DFT results

crystal & symmetry & case & method & calculated band gap [eV] \\
\hline
Mg$_{2}$TiAu$_{3}$ (101) & P4/mmm, No. 123 & t$_{film}$ = 9.1 Å & GGA-PBEsol & 0.00 \\